Computed values

Formula & Case & Method & Remark & Thermodynamic transition level ε(+1/0) relative to the valence band maximum of amorphous InGa$_{3}$Zn$_{2}$O$_{8}$ [eV] \\
\hline
Zn on Al's site near the interface of amorphous Al2O3 on amorphous InGa3Zn2O8 & 0.2 Å into the amorphous Al2O3 from interface 2, at a site bonded to 4 O & HISS & one site in one model; a metastable level in HSE06; involves a charge at which the stack's own anions bond to each other; the same calculation in HSE06 missed its lab check & 2.16 \\
Hf-site In near the a-HfO$_{2}$/a-InGa$_{3}$Zn$_{2}$O$_{8}$ interface & 0.6 Å into the amorphous HfO2 from interface 2, at a site bonded to 6 O & HISS & one site in one model; a metastable level in HSE06; includes a wider rearrangement of the stack; involves a charge at which the stack's own anions bond to each other; not converged with the cell's size; the same calculation in HSE06 missed its lab check & 2.95 \\